We ran ωB97M-V/SMD//B3LYP-D4 on the fourth transition state in the aqueous cleavage of the Si-N bond of Si(CH3)(NH2)2-NHSiH3 (a cluster model of SiCN) by water (3 further explicit waters, in pure water, associative path; at this point: Si-N breaks) and found that its Si-N Wiberg bond order (bond to the leaving group) is 0.19, its intrinsic atomic orbital charge on the central Si is 1.68 e and its intrinsic atomic orbital charge on the leaving N is -0.98 e. When the fourth intermediate in the aqueous cleavage of the Si-N bond of Si(NH2)2(OH)-NHSiH3 (a cluster model of silicon nitride) by HF2⁻ with NH4⁺ (3 further explicit waters, etchant at 1 mol/L, its parts already together, associative path; at this point: adduct) is calculated with ωB97M-V/SMD//B3LYP-D4, the Si-N Wiberg bond order (bond to the leaving group) is 0.47, the intrinsic atomic orbital charge on the central Si is 1.85 e and the intrinsic atomic orbital charge on the leaving N is -0.98 e. We ran ωB97M-V/SMD//B3LYP-D4 on the first intermediate in the aqueous cleavage of the Si-N bond of Si(NH2)3-NHSiH3 (a cluster model of silicon nitride) by two HF (3 further explicit waters, etchant at 1 mol/L, its parts already together, associative path; at this point: adduct) and found that its Si-N Wiberg bond order (bond to the leaving group) is 0.74, its intrinsic atomic orbital charge on the central Si is 1.77 e, its intrinsic atomic orbital charge on the leaving N is -1.18 e and its Si-F Wiberg bond order (new bond) is 0.47. We ran ωB97M-V/SMD//B3LYP-D4 on the fourth intermediate in the aqueous cleavage of the Si-N bond of Si(NH2)2F-NHSiH3 (a cluster model of silicon nitride) by water (helped by NH4⁺) (3 further explicit waters, etchant at 1 mol/L, associative path; at this point: adduct) and found that its Si-N Wiberg bond order (bond to the leaving group) is 0.80, its intrinsic atomic orbital charge on the central Si is 1.84 e, its intrinsic atomic orbital charge on the leaving N is -1.19 e and its Si-O Wiberg bond order (new bond) is 0.75. We ran ωB97M-V/SMD//B3LYP-D4 on the third transition state in the aqueous cleavage of the Si-N bond of Si(SiH3)(NH2)2-NHSiH3 (a cluster model of silicon-rich nitride) by HF (3 further explicit waters, etchant at 1 mol/L, associative path; at this point: Si-O forms) and found that its Si-N Wiberg bond order (bond to the leaving group) is 0.74, its intrinsic atomic orbital charge on the central Si is 1.42 e, its intrinsic atomic orbital charge on the leaving N is -1.19 e and its Si-O Wiberg bond order (forming bond) is 0.12. When the intermediate in the aqueous cleavage of the Si-N bond of Si(OH)3-N(CH3)2 (a cluster model of SiCN) by water (3 further explicit waters, in pure water, associative path; at this point: adduct) is calculated with ωB97M-V/SMD//B3LYP-D4, the Si-N Wiberg bond order (bond to the leaving group) is 0.39, the intrinsic atomic orbital charge on the central Si is 1.85 e and the intrinsic atomic orbital charge on the leaving N is -0.47 e. We ran ωB97M-V/SMD//B3LYP-D4 on the intermediate for Si-N bond breaking in SiBN wet etching by aqueous F⁻ (cluster model Si(NH2)3-NHBH2) (3 further explicit waters, etchant at 1 mol/L, associative path; at this point: adduct) and found that its Si-N Wiberg bond order (bond to the leaving group) is 0.55, its intrinsic atomic orbital charge on the central Si is 1.74 e, its intrinsic atomic orbital charge on the leaving N is -0.91 e and its Si-F Wiberg bond order (new bond) is 0.39. We ran ωB97M-V/SMD//B3LYP-D4 on the first transition state in the aqueous cleavage of the Si-N bond of Si(NHSiH3)2F-NHSiH3 (a cluster model of silicon nitride) by water (helped by H2PO4⁻) (3 further explicit waters, etchant at 1 mol/L, associative path; at this point: Si-O forms) and found that its Si-N Wiberg bond order (bond to the leaving group) is 0.80, its intrinsic atomic orbital charge on the central Si is 1.84 e, its intrinsic atomic orbital charge on the leaving N is -1.19 e and its Si-O Wiberg bond order (forming bond) is 0.07. We ran ωB97M-V/SMD//B3LYP-D4 on the second transition state in the aqueous cleavage of the Si-N bond of Si(OH)3-NH2 (a cluster model of silicon nitride) by acid hydrolysis with H3O⁺ (4 further explicit waters, etchant at 1 mol/L, associative path; at this point: H transfer) and found that its Si-N Wiberg bond order (bond to the leaving group) is 0.43, its intrinsic atomic orbital charge on the central Si is 1.87 e and its intrinsic atomic orbital charge on the leaving N is -0.76 e. We ran ωB97M-V/SMD//B3LYP-D4 on the third transition state in the aqueous cleavage of the Si-N bond of Si(OH)2-NH in the ring Si(OH)2NH(SiH2NH)3 (a cluster model of silicon nitride) by OH⁻ (3 further explicit waters, etchant at 1 mol/L, associative path; at this point: Si-N breaks and 2 H transfers) and found that its Si-N Wiberg bond order (bond to the leaving group) is 0.33, its intrinsic atomic orbital charge on the central Si is 1.81 e and its intrinsic atomic orbital charge on the leaving N is -0.95 e. We ran ωB97M-V/SMD//B3LYP-D4 on the first intermediate formed when OH⁻ cleaves the Si-N bond of Si(OH)3-NHSiF3 (a silicon nitride model cluster) in water (3 further explicit waters, etchant at 1 mol/L, associative path; at this point: adduct) and found that its Si-N Wiberg bond order (bond to the leaving group) is 0.55, its intrinsic atomic orbital charge on the central Si is 1.84 e and its intrinsic atomic orbital charge on the leaving N is -1.22 e. When the fifth transition state in the aqueous cleavage of the Si-N bond of Si(NH2)3-NHSi(OH)3 (a cluster model of silicon nitride) by acid hydrolysis with H3O⁺ (3 further explicit waters, etchant at 1 mol/L, associative path; at this point: H transfer) is calculated with ωB97M-V/SMD//B3LYP-D4, the Si-N Wiberg bond order (bond to the leaving group) is 0.47, the intrinsic atomic orbital charge on the central Si is 1.75 e and the intrinsic atomic orbital charge on the leaving N is -0.97 e.